Simulation summary

## low-density a-InGaZnO4 (ρ = 4.75 g/cm³), O atom (neighbours Ga at 1.83 Å (which has 4 O), Zn at 1.94 Å (4 O), In at 2.08 Å (4 O)), quenched, defect-free, sample ID 4, 1 eV broadening applied, energy calibrant: measured ZnO peak
LAK with a full core hole on r2SCAN geometries results
remark: such values missed their lab check; a learned potential made the glass
X-ray absorption onset E_onset at the O K edge (0.25 Mb criterion): 531.80 eV
intensity-weighted mean energy of the O K-edge absorption (528–548 eV): 538.64 eV
O K-edge XAS peak position (1st of 4 peaks): 533.2 eV
O K-edge XAS peak position (peak 2 of 4): 535.5 eV
hν at O K-edge XAS peak 3 of 4: 538.7 eV
4th peak energy in O K-XANES (of 4 peaks): 544.5 eV